Simulation summary

- tetragonal Co5CrGa4(110) surface in P4/mmm, film thickness 8.0 Å: r2SCAN meta-GGA net magnetic moment 0.66 μB/atom
- NdTe3 in Cmcm: rVV10 net magnetic moment 0.76 μB/atom
- Al2CoTi, thin film exposing the (11-20) face, thickness ≈ 8 Å, indices referred to the ordered cell, Cu substituted for the outermost Al: r2SCAN meta-GGA (remark: doubtful: the run may have ended in a false, metastable or unconverged electronic or spin state) net magnetic moment 0.52 μB/atom
- inverse Heusler AlCoFe2: HISS net magnetic moment 1.74 μB/atom